We ran RPBE on Co(0001) with 25% of its top-layer atoms replaced by Mn (remark: the added element's arrangement is assumed) and found that its ε_d (surface-layer Co, E_F = 0) is -1.25 eV and its ε_d (surface-layer Mn, E_F = 0) is -0.21 eV.